Formula	Symmetry	Case	Functional	Remark	Result
B1 yttrium bismuthide	-	r2SCAN structure	PBEsol + Boltzmann transport with a constant mean free path	not checked against measurements; without dispersion, so weakly bound layers or chains may lie too far apart	orbital magnetoresistance with the field perpendicular to the current (three-axis average, field × mean free path = 100 T nm) 1.4 %; orbital magnetoresistance with the field perpendicular to the current (three-axis average, field × mean free path = 1000 T nm) 78 %; orbital Δρ<sub>∥</sub>/ρ<sub>0</sub> averaged over three axes at Bℓ = 100 T·nm 0.12 %; orbital Δρ<sub>∥</sub>/ρ<sub>0</sub> averaged over three axes at Bℓ = 1000 T·nm 2.1 %
amorphous SiO<sub>2</sub> with 4.1×10¹⁴ OH/cm²	-	reaction O-[C3H9Si]* + MoCl5 → O-MoCl4* + [C3H9Si]Cl at a full inhibitor layer of (dimethylamino)trimethylsilane (bound by SiMe3(NMe2) + H* → SiC3H9* + C2H7N; 2.8 per nm²), less one molecule per cell,, 1.45 nm² cell, gas at 10 Pa	transition-state theory on rev-vdW-DF2//r2SCAN+rVV10	not checked against measurements; an unconfirmed saddle; one patch of a glass that a learned potential made; the slab has a lower form; with estimated vibrations	log10 of the forward rate constant from the adsorbed state (s⁻¹) at 400 °C -1.6
aluminum nitride (AlN)	P6<sub>3</sub>mc, hexagonal	(01-12) surface plane, wurtzite structure, 18.3 Å slab, relaxed in the 1×1 cell, a corrugated cut whose sides interlock by 0.61 Å, with N outermost on both sides, on one of the slab's two faces, for the N atom 1.67 Å below the outermost atom	DFT (r2SCAN)	may depend on the slab's thickness	out-of-plane displacement Δz from the bulk site (positive outward) 0.06 Å; lateral displacement relative to the bulk-terminated position 0.02 Å; partial charge from Bader analysis -2.43 e; shortest nitrogen-aluminum distance 1.879 Å; local magnetic moment 0.03 μ_B
gaseous RhCp(NCMe)⁺	-	doublet, cation of: (acetonitrile)(cyclopentadienyl)rhodium	ωB97X-D3(BJ)	-	minimum Rh–C distance between central atom and ligand 2.139 Å; largest Rh–C separation between centre and ligand 2.228 Å; Rh–N separation 2.047 Å; ∠(Cp_cent–Rh–N) 137 degrees